Simulation summary

| Compound | Space group | Functional | Remark | Bandgap calculated with the PBE0 hybrid functional [eV] | experiment |
|---|---|---|---|---|---|
| Er$_{2}$O$_{2}$(CN$_{2}$) | #164 | PBE0 | 4f levels left out | 5.97 | - |
| Y2Mo3O12 | R-3c | PBE0 | - | 6.25 | Y2Mo3O12 (phase not stated): optical gap = 4.1 eV (undoped, sol-gel sample, absorbs water, optical absorption) |